Calculated properties

Conduction electrons in Rb$_{2}$S$_{3}$ in Cmc2$_{1}$, No. 36 was studied in HSE06 + SOC, where its Seebeck coefficient at 300 K (doping 1e+18 per cm³) equals -482 μV/K, its Seebeck coefficient at 300 K (doping 1e+19 per cm³) equals -287 μV/K, its Seebeck coefficient at 300 K (doping 1e+20 per cm³) equals -116 μV/K and its Seebeck coefficient at 300 K (doping 1e+21 per cm³) equals -27 μV/K.
Within r2SCAN + SOC, free holes in ordered BeTe$_{0.5}$Se$_{0.5}$ in I-42d, No. 122 is found to have a Seebeck coefficient at 300 K (doping 1e+18 per cm³) of 456 μV/K, a Seebeck coefficient at 300 K (doping 1e+19 per cm³) of 269 μV/K, a Seebeck coefficient at 300 K (doping 1e+20 per cm³) of 119 μV/K and a Seebeck coefficient at 300 K (doping 1e+21 per cm³) of 38 μV/K.
Conduction electrons in Nd$_{2}$BiN in P4/nmm, No. 129 was studied in r2SCAN + SOC (remark: The undoped crystal's own electrons and holes change the coefficient by 10 μV/K or more up to 10²⁰ per cm³ at 300 K, up to 10²⁰ at 600 K and up to 10²¹ at 900 K, and the second set's often at heavier doping and lower temperature too. Those values, of which some even have their sign reversed, hang on the overlap, and on giving electrons and holes the same relaxation time. r2SCAN can close a real gap. In the DFT code and without spin-orbit coupling, HSE06 gives these bands no gap), where its Seebeck coefficient at 300 K (doping 1e+18 per cm³) equals 10 μV/K, its Seebeck coefficient at 300 K (doping 1e+19 per cm³) equals 10 μV/K, its Seebeck coefficient at 300 K (doping 1e+20 per cm³) equals 7 μV/K and its Seebeck coefficient at 300 K (doping 1e+21 per cm³) equals -27 μV/K.
Within HSE06 + SOC, free holes in HfOSe in P2$_{1}$3, No. 198 is found to have a Seebeck coefficient at 300 K (doping 1e+18 per cm³) of 518 μV/K, a Seebeck coefficient at 300 K (doping 1e+19 per cm³) of 322 μV/K, a Seebeck coefficient at 300 K (doping 1e+20 per cm³) of 142 μV/K and a Seebeck coefficient at 300 K (doping 1e+21 per cm³) of 39 μV/K.
Free holes in ordered SnTe$_{0.2}$Se$_{0.8}$ in C2/m, No. 12 was studied in HSE06 + SOC, where its Seebeck coefficient at 300 K (doping 1e+18 per cm³) equals 163 μV/K, its Seebeck coefficient at 300 K (doping 1e+19 per cm³) equals 196 μV/K, its Seebeck coefficient at 300 K (doping 1e+20 per cm³) equals 59 μV/K and its Seebeck coefficient at 300 K (doping 1e+21 per cm³) equals 39 μV/K.
Electrons in In2TeSe2 in C2/m was studied in HSE06 + SOC, where its Seebeck coefficient at 300 K (doping 1e+18 per cm³) equals -354 μV/K, its Seebeck coefficient at 300 K (doping 1e+19 per cm³) equals -198 μV/K, its Seebeck coefficient at 300 K (doping 1e+20 per cm³) equals -89 μV/K and its Seebeck coefficient at 300 K (doping 1e+21 per cm³) equals -39 μV/K.
Conduction electrons in CuAlGeTe$_{4}$ in I-4, No. 82 was studied in r2SCAN + SOC (remark: The undoped crystal's own electrons and holes change the coefficient by 10 μV/K or more up to 10¹⁸ per cm³ at 300 K, up to 10¹⁹ at 600 K and up to 10²⁰ at 900 K, and the second set's often at heavier doping and lower temperature too. Those values, of which some even have their sign reversed, hang on the gap, and on giving electrons and holes the same relaxation time. r2SCAN usually makes a gap too narrow. HSE06 gives these bands a gap of 0.56 eV), where its Seebeck coefficient at 300 K (doping 1e+18 per cm³) equals -317 μV/K, its Seebeck coefficient at 300 K (doping 1e+19 per cm³) equals -195 μV/K, its Seebeck coefficient at 300 K (doping 1e+20 per cm³) equals -62 μV/K and its Seebeck coefficient at 300 K (doping 1e+21 per cm³) equals -37 μV/K.
Conduction electrons in Mg$_{6}$SiO$_{8}$ in Fm-3m, No. 225 was studied in r2SCAN + SOC, where its Seebeck coefficient at 300 K (doping 1e+18 per cm³) equals -374 μV/K, its Seebeck coefficient at 300 K (doping 1e+19 per cm³) equals -186 μV/K and its Seebeck coefficient at 300 K (doping 1e+20 per cm³) equals -55 μV/K.
Within r2SCAN + SOC, conduction electrons in SrIr$_{2}$Ge$_{2}$ in I4/mmm, No. 139 (remark: The undoped crystal's own electrons and holes change the coefficient by 10 μV/K or more up to 10²¹ per cm³ at 300 K, up to 10²¹ at 600 K and up to 10²¹ at 900 K, and the second set's often at heavier doping and lower temperature too. Those values hang on the overlap, and on giving electrons and holes the same relaxation time. HSE06 gives these bands no gap) is found to have a Seebeck coefficient at 300 K (doping 1e+18 per cm³) of 0 μV/K, a Seebeck coefficient at 300 K (doping 1e+19 per cm³) of 0 μV/K, a Seebeck coefficient at 300 K (doping 1e+20 per cm³) of 0 μV/K and a Seebeck coefficient at 300 K (doping 1e+21 per cm³) of 0 μV/K.
Within r2SCAN + SOC, free holes in HfBe$_{5}$ in P6/mmm, No. 191 (remark: The undoped crystal's own electrons and holes change the coefficient by 10 μV/K or more up to 10²¹ per cm³ at 300 K, up to 10²¹ at 600 K and up to 10²¹ at 900 K, and the second set's often at heavier doping and lower temperature too. Those values hang on the overlap, and on giving electrons and holes the same relaxation time. HSE06 gives these bands no gap) is found to have a Seebeck coefficient at 300 K (doping 1e+18 per cm³) of 10 μV/K, a Seebeck coefficient at 300 K (doping 1e+19 per cm³) of 10 μV/K, a Seebeck coefficient at 300 K (doping 1e+20 per cm³) of 10 μV/K and a Seebeck coefficient at 300 K (doping 1e+21 per cm³) of 10 μV/K.
Electrons in ZnWO4 in P2/c was studied in HSE06 + SOC, where its Seebeck coefficient at 300 K (doping 1e+18 per cm³) equals -544 μV/K, its Seebeck coefficient at 300 K (doping 1e+19 per cm³) equals -347 μV/K, its Seebeck coefficient at 300 K (doping 1e+20 per cm³) equals -166 μV/K and its Seebeck coefficient at 300 K (doping 1e+21 per cm³) equals -54 μV/K.
Within r2SCAN + SOC, conduction electrons in Cu$_{2}$HgSnSe$_{2}$S$_{2}$ in Fmm2, No. 42 (remark: The undoped crystal's own electrons and holes change the coefficient by 10 μV/K or more up to 10¹⁸ per cm³ at 300 K, up to 10¹⁹ at 600 K and up to 10¹⁹ at 900 K, and the second set's often at heavier doping and lower temperature too. Those values hang on the gap, and on giving electrons and holes the same relaxation time. r2SCAN usually makes a gap too narrow. HSE06 gives these bands a gap of 0.54 eV) is found to have a Seebeck coefficient at 300 K (doping 1e+18 per cm³) of -113 μV/K, a Seebeck coefficient at 300 K (doping 1e+19 per cm³) of -76 μV/K and a Seebeck coefficient at 300 K (doping 1e+20 per cm³) of -46 μV/K.